DFT results

germanium dioxide (space group P42/mnm), glide by [100] on the (001) slip plane, d = 1.44 Å between the atomic planes on either side of the cut by r2SCAN (remark: not checked against measurements) -> γ_us (normal relaxation only) 5354 mJ/m², normalized displacement at the GSFE curve maximum, with atoms relaxed only normal to the fault plane 0.5, theoretical shear strength from the maximum slope of the γ-surface slip path, with relaxation only perpendicular to the slip plane 45.59 GPa
MgO (space group Fm-3m), slip by 1/2[1-10] on (110), under 3% compressive strain along the plane's normal, counting the work against that constant stress by r2SCAN (remark: not checked against measurements) -> γ_us (normal relaxation only) 1486 mJ/m², normalized displacement at the GSFE curve maximum, with atoms relaxed only normal to the fault plane 0.5, theoretical shear strength from the maximum slope of the γ-surface slip path, with relaxation only perpendicular to the slip plane 18.34 GPa
scandium (space group P63/mmc), 1/3[2-1-10](0001) slip by RPBE on r²SCAN geometries (remark: not checked against measurements) -> γ_us (normal relaxation only) 404 mJ/m²
silicon carbide (space group P63mc), 1/3[2-1-10](0001) slip, 4H polytype, shuffle set, free-electron concentration 2×10²⁰ cm⁻³ by PBEsol on r²SCAN geometries (remark: not checked against measurements) -> γ_us (normal relaxation only) 3799 mJ/m²
tantalum trialuminide (space group I4/mmm), glide by [1-10] on the (112) slip plane, d = 2.29 Å between the atomic planes on either side of the cut by r2SCAN (remark: not checked against measurements) -> γ_us (normal relaxation only) 1192 mJ/m², normalized displacement at the GSFE curve maximum, with atoms relaxed only normal to the fault plane 0.31, theoretical shear strength from the maximum slope of the γ-surface slip path, with relaxation only perpendicular to the slip plane 13.73 GPa
molybdenum disilicide (space group I4/mmm), glide by [100] on the (011) slip plane, cut at d = 0.98 Å, in-plane biaxial strain ε_∥ = −2% (tension positive) by PBEsol on r²SCAN geometries (remark: not checked against measurements) -> γ_us (normal relaxation only) 2243 mJ/m²
RuGa (space group Pm-3m), glide by [001] on the (100) slip plane by RPBE on r²SCAN geometries (remark: not checked against measurements) -> γ_us (normal relaxation only) 1087 mJ/m²
Si (space group Fd-3m), slip by 1/2[1-10] on (111), in the shuffle set, with 2×10²⁰ free holes per cm³ by LDA on r²SCAN geometries (remark: not checked against measurements) -> unstable stacking fault energy γ_usf with in-plane relaxation also allowed 1416 mJ/m²
aluminum phosphide (space group F-43m), 1/2[1-10](110) slip by PBEsol on r²SCAN geometries (remark: not checked against measurements) -> γ_us (normal relaxation only) 1501 mJ/m²
zinc (space group P63/mmc), 1/3[-12-10](10-10) slip by LDA on r²SCAN geometries (remark: not checked against measurements) -> γ_us (normal relaxation only) 688 mJ/m²
indium phosphide (space group F-43m), 1/6[11-2](111) slip, glide set, 2% biaxial compressive strain in the slip plane by HSE06 on r²SCAN geometries (remark: not checked against measurements) -> γ_us (normal relaxation only) 1194 mJ/m², generalized stacking fault energy (GSFE) at the end of the slip path, relaxed only normal to the fault plane 16.3 mJ/m²
tantalum (space group Im-3m), glide by [001] on the (110) slip plane by PBEsol on r²SCAN geometries (remark: not checked against measurements) -> γ_us (normal relaxation only) 1713 mJ/m²
purple plague (space group Fm-3m), 1/2[1-10](111) slip, cut through the narrow interlayer gap, 0.87 Å wide by r2SCAN (remark: not checked against measurements) -> γ_us (normal relaxation only) 2106 mJ/m², normalized displacement at the GSFE curve maximum, with atoms relaxed only normal to the fault plane 0.47, theoretical shear strength from the maximum slope of the γ-surface slip path, with relaxation only perpendicular to the slip plane 21.32 GPa
cobalt disilicide (space group Fm-3m), 1/2[1-10](111) slip, cut through the narrow interlayer gap, 0.77 Å wide by RPBE on r²SCAN geometries (remark: not checked against measurements) -> unstable stacking fault energy γ_usf with in-plane relaxation also allowed 2095 mJ/m²
nickel disilicide (space group Fm-3m), glide by [100] on the (001) slip plane, interplanar spacing at the slip plane 1.31 Å, 2% biaxial tensile strain in the slip plane by RPBE on r²SCAN geometries (remark: not checked against measurements) -> γ_us (normal relaxation only) 1368 mJ/m²
titanium digermanide (space group Fddd), 1/2[1-10](001) slip, cut between planes with d = 2.19 Å, axes chosen so that c > a > b by r2SCAN (remark: not checked against measurements) -> unstable stacking fault energy γ_usf with in-plane relaxation also allowed 1140 mJ/m², normalised shear displacement at the peak of the γ-line, relaxed laterally and along the normal 0.75
aluminum antimonide (space group F-43m), 1/2[1-10](111) slip, shuffle set, free-hole concentration of 2×10²⁰ cm⁻³ by PBEsol on r²SCAN geometries (remark: not checked against measurements) -> unstable stacking fault energy γ_usf with in-plane relaxation also allowed 726 mJ/m²
tantalum carbide (space group Fm-3m), 1/2[1-10](110) slip by PBEsol on r²SCAN geometries (remark: not checked against measurements) -> γ_us (normal relaxation only) 1799 mJ/m²
Ni3Ga (space group Pm-3m), 1/2[1-10](111) slip, d = 2.04 Å between the atomic planes on either side of the cut by LDA on r²SCAN geometries (remark: not checked against measurements) -> γ_us (normal relaxation only) 796 mJ/m², generalized stacking fault energy (GSFE) at the end of the slip path, relaxed only normal to the fault plane 147 mJ/m²
aluminum nitride (space group F-43m), 1/2[110](001) slip, d = 1.09 Å between the atomic planes on either side of the cut by LDA on r²SCAN geometries (remark: not checked against measurements) -> γ_us (normal relaxation only) 5148 mJ/m²
rhenium (space group P63/mmc), 1/3[-12-10](10-10) slip, ε_∥ = −2% (biaxial, in-plane, tension positive) by LDA on r²SCAN geometries (remark: not checked against measurements) -> γ_us (normal relaxation only) 809 mJ/m²
silver (space group Fm-3m), 1/6[11-2](111) slip, in-plane biaxial strain of +2% (positive = tensile) by LDA on r²SCAN geometries (remark: not checked against measurements) -> γ_us (normal relaxation only) 155 mJ/m², generalized stacking fault energy (GSFE) at the end of the slip path, relaxed only normal to the fault plane 33.9 mJ/m²
zinc sulfide (space group F-43m), 1/2[1-10](111) slip, shuffle set, n = 10×10²⁰ cm⁻³ by HSE06 on r²SCAN geometries (remark: not checked against measurements) -> unstable stacking fault energy γ_usf with in-plane relaxation also allowed 679 mJ/m²
BeO (space group P63mc), slip by 1/3[-12-10] on (10-10), between atomic planes 1.55 Å apart by HSE06 on r²SCAN geometries (remark: not checked against measurements) -> γ_us (normal relaxation only) 2704 mJ/m²